Simulation summary

compound & space group & system & functional & remark & result \\
\hline
monoclinic Pt2CoNiAl6 & Pm & +4.5% biaxial strain in the (001) plane & r²SCAN & - & electronic DOS in a window of about ±0.2 eV centered on the Fermi energy 0.304 states/eV per atom; elastic strain energy 50.74 meV/atom; average in-plane stress (tensile positive) 11.53 GPa \\
Sr4CoAg3 & R-3m & - & HSE06 & not the ground state & calculated band-gap energy 0.00 eV \\